Simulation summary

Calculations on a nanosheet of ordered WTe1.5S0.5 with PBE (remark: doubtful: it includes the strain energy of another functional's geometry) yield a mixing enthalpy ΔH_mix with respect to WTe2 and WS2 in the same 2D structure of 12.41 meV per atom. Calculations on a nanosheet of ordered WTe0.25S1.75 with PBEsol yield a mixing enthalpy ΔH_mix with respect to WTe2 and WS2 in the same 2D structure of -8.201 meV per atom. Calculations on a sheet of W3TeS5 with PBEsol (remark: doubtful: the cell and its end members may not have kept one structure) yield a mixing enthalpy ΔH_mix with respect to WTe2 and WS2 in the same 2D structure of 10.37 meV per atom.